Simulation summary

* Hg$_2$Mg$_5$S$_4$Se$_3$ (R3m), biaxially strained by +4.5% in the (11$\bar{2}$0) plane: HSE theoretical band gap E$_g$ 0.85 eV
* Rb2CdGeTe4 (I-42m), on the lattice of Cs2CdGeTe4: HSE theoretical band gap E$_g$ 1.71 eV